Calculated properties

formula  case  theory  remark  single-point removal energy of neutral O with no geometry optimization [eV]
Cl-covered monoclinic HfO2(-111) with 2.3 terminal (on-top) and 6.9 bridging Cl per nm²  recoil ejection of O from the surface, PKA: O with 3 O–Hf bonds to the surface, depth from topmost atom: 2.20 Å, direction: outward normal, cell: 1.31 nm², temperature: 0 K  HSE06 on r²SCAN geometries  not checked against measurements  8.88